Simulation summary

- LaMnNi4 in Cmmm: DFT-r2SCAN bulk modulus 128 GPa
- CuZnCr4Te8 in F-43m: r2SCAN+rVV10 bulk modulus 62 GPa
- LaIrPO in P4/nmm: DFT-r2SCAN bulk modulus 123 GPa
- Ce4B2N5 in C2/m: DFT-r2SCAN bulk modulus 139 GPa
- Ba2FeScAsO3 in P4/nmm: DFT-r2SCAN bulk modulus 84 GPa
- NaPrTiO4 in P4/nmm: DFT-r2SCAN bulk modulus 125 GPa
- Ba3Mg4In4 in Immm: DFT-r2SCAN bulk modulus 31 GPa
- YNi4Ge in Cmmm: DFT-r2SCAN bulk modulus 162 GPa
- La2Ir4Ga3Ge in P-4m2: DFT-r2SCAN bulk modulus 148 GPa
- Ba2Pt6SnSi in C2/m: DFT-r2SCAN bulk modulus 106 GPa
- Al3RhS6 in R-3: DFT-r2SCAN bulk modulus 88 GPa
- KBaPO4 in Pnma: DFT-r2SCAN bulk modulus 61 GPa
- YZr4N4 in I4/m: DFT-r2SCAN bulk modulus 199 GPa
- ZrTa2 in P6_3/mmc: DFT-r2SCAN bulk modulus 158 GPa
- CaNi2O3(O2) in Pmmn: r2SCAN+U bulk modulus 100 GPa
- Au2O3 in Fdd2: DFT-r2SCAN bulk modulus 104 GPa
- AgBiO2 in P2_1/m: r2SCAN+rVV10 bulk modulus 46 GPa
- Cs2AsH in Cmcm: r2SCAN+rVV10 bulk modulus 11 GPa
- quadruple perovskite CaCu3Cr4O12: r2SCAN+U bulk modulus 224 GPa
- ScAu2Al in Fm-3m: DFT-r2SCAN bulk modulus 129 GPa
- pyrochlore Y2V2O7: r2SCAN+U bulk modulus 211 GPa
- Sc4RuIr3 in I4/mmm: DFT-r2SCAN bulk modulus 174 GPa
- Li3CuO3 in P4_2/mnm: DFT-r2SCAN bulk modulus 86 GPa
- ScMg3 in P4/mmm: DFT-r2SCAN bulk modulus 44 GPa